* Sb2Se3 (diantimony triselenide) (P21/m, no. 11): HSE calculated band gap 0.67 eV; vs experiment: Sb2Se3 (phase not stated): band gap 1.2 eV (direct, approximate value)
* ScGeSbTe4 (Pnma, no. 62), temperature: 300: Boltzmann equation in r2SCAN mean lattice thermal conductivity at 300 K by the Boltzmann equation in r2SCAN 1.19 W/(m K), lattice thermal conductivity in its worst direction at 300 K by the Boltzmann equation in r2SCAN 0.80 W/(m K), ratio of the best direction's lattice thermal conductivity to the worst's at 300 K by the Boltzmann equation in r2SCAN 2.45, mean width of the phonons, as a share of their frequency, at 300 K by the Boltzmann equation in r2SCAN 2.26 %, share of the lattice thermal conductivity that is tunnelling between modes at 300 K by the Boltzmann equation in r2SCAN 14.09 %
* TaCuO3 (R-3c, no. 167), temperature: 300: HSE lattice thermal conductivity along c at 300 K by the Boltzmann equation in HSE06 6.18 W/(m K)
* Be2Cu5Ni (P4/mmm, no. 123): r²SCAN formation energy -0.14 eV/atom